At the HSE06 level, an O vacancy near the interface of orthorhombic Hf₀.₅Zr₀.₅O₂(100) on amorphous Al₂O₃ (0.8 Å into the orthorhombic Hf0.5Zr0.5O2 from interface 1, at a site bonded to 1 Al + 1 Hf + 1 Zr) (remark: one site in one model; this method missed its lab check) shows an E(+2/+1) − Ev, orthorhombic Hf₀.₅Zr₀.₅O₂ of 4.49 eV, a depth of the (+2/+1) trap level below the conduction band edge of orthorhombic Hf₀.₅Zr₀.₅O₂ of 1.08 eV, a (+2/+1) charge transition level above the VBM of amorphous Al₂O₃ of 4.17 eV, a trap level (+2/+1) below EC of a-Al₂O₃ of 1.26 eV, an E(+1/0) − Ev, orthorhombic Hf₀.₅Zr₀.₅O₂ of 4.63 eV and a depth of the (+1/0) trap level below the conduction band edge of orthorhombic Hf₀.₅Zr₀.₅O₂ of 0.93 eV.